Calculated properties

Crystal & Space group & Case & Functional & Remark & Result \\
\hline
TiAuIn2 & P4/mmm, tetragonal & - & LDA & - & DOS within ~0.2 eV of EF 0.529 states/eV per atom; mean Fermi speed 4.382 10⁵ m/s \\
Ta4Ir & I4/m & - & HSEsol & - & DOS within ~0.2 eV of EF 0.431 states/eV per atom \\
TaW2Pb & Ama2, orthorhombic & - & WC & - & DOS within ~0.2 eV of EF 0.495 states/eV per atom \\
ordered Ga0.25Al0.75As0.25Sb0.75 & P3m1, trigonal & -1% (10-10) biaxial strain & GGA-PBEsol & doubtful: the k-mesh, or the interpolation on it, may be too coarse & DOS within ~0.2 eV of EF 0.036 states/eV per atom \\
Nb3Mo3PbGe & R3, rhombohedral & - & OFR2 & - & DOS within ~0.2 eV of EF 0.449 states/eV per atom \\
Nb8Au & I4/mmm, tetragonal & - & LDA (VWN) & - & DOS within ~0.2 eV of EF 0.901 states/eV per atom \\
ordered W1.5Mo0.5TaAl & Pm, monoclinic & - & GGA-PBEsol & - & DOS within ~0.2 eV of EF 0.543 states/eV per atom \\
W2Si3C5 & Imm2, orthorhombic & uniaxial strain ∥ [010]: +1.5% & mBEEF & - & DOS within ~0.2 eV of EF 0.366 states/eV per atom \\
TiPt2S2Se4 & P-3m1, trigonal & - & rev-vdW-DF2 & - & DOS within ~0.2 eV of EF 0.362 states/eV per atom \\
Pb4PBiS & I4mm, tetragonal & at 1 GPa & optB86b-vdW & doubtful & DOS within ~0.2 eV of EF 0.170 states/eV per atom \\
Cu3CS4 & I-42m & +0.5% uniaxial strain along [001] & HSE & doubtful: the average over energy may be far from the value at the Fermi level itself, and can even change the other way & DOS within ~0.2 eV of EF 0.567 states/eV per atom \\
titanium diboride & R-3m, rhombohedral & - & optB88-vdW & - & DOS within ~0.2 eV of EF 0.380 states/eV per atom \\